First-principles data

At the rev-vdW-DF2 level, hydrogen transfer from adsorbed CH₃NH₂ to the Si-terminated HfSi(210) surface (b < c < a setting) to form adsorbed CH₂NH₂ (remark: not checked against measurements) shows a reaction energy (each species adsorbed separately) of 0.70 eV.
According to r2SCAN+rVV10//rev-vdW-DF2, Si₃H₈* + Cl* → SiH₃SiH₂SiH₂* + HCl* on the Si-terminated C49-TiSi₂(021) surface (lattice parameters a < c < b) (remark: not checked against measurements; an adsorbate has partly split) has a reaction energy (each species adsorbed separately) of 1.04 eV.
At the optB88-vdW//rev-vdW-DF2 level, AlH₂I* → AlHI* + H* on Al/Sc-terminated Al₃Sc(111) (remark: this method puts whole depositions too far uphill) shows a reaction energy (each species adsorbed separately) of -0.39 eV.
At the rev-vdW-DF2//r2SCAN+rVV10 level, the reaction Et2S → C4H9S* + H* (by C-H scission; Et2S = diethyl sulfide) on clean (110) facet of Mo (1.12 nm² supercell) (remark: not checked against measurements) shows a reaction energy (from the separated reactants to the adsorbed products, with the surface annealed) of -2.54 eV.
According to PBE0-D3(BJ) on r2SCAN+rVV10 geometries, the reaction Al-O + CH3OH → Al-OCH3 + H-O of one molecule with one Al-O bond in amorphous-phase Al₂O₃ (one bond chosen for a low-lying TS, d(Al–O) = 1.73 Å, ∠Al–O–Al = 127° and 134° from this bond, 4 O on the attacked Al, 3 Al on the leaving O) (remark: the same calculation in r2SCAN+rVV10 missed its lab check on reaction energies; a learned potential made the glass; other bonds change too; the search is unsure in glasses with a metal; the attacked bond doesn't fully break; includes a lasting rearrangement of the glass) has a reaction energy (from the free gas and the empty glass, negative if favourable) of 0.61 eV.
At the optB88-vdW//rev-vdW-DF2 level, the reaction Ta((CH3)3CN)* → Ta(CH3C(CH2)(CH3)N)* + H* on Al-terminated Al3Ta(110) (remark: this method puts whole depositions too far uphill) shows a reaction energy (each species adsorbed separately) of 0.57 eV.
At the optB88-vdW//rev-vdW-DF2 level, the reaction MoF* → Mo* + F* on Mo/Si-terminated tetragonal MoSi2(110) (remark: this method puts whole depositions too far uphill) shows a reaction energy (each species adsorbed separately) of 0.79 eV.
According to optB88-vdW//rev-vdW-DF2, CH₃CH₂NHCH₃* → CH₃CHNHCH₃* + H* on Ni/Si-terminated NiSi(111) (remark: not checked against measurements) has a reaction energy (each species adsorbed separately) of -0.36 eV.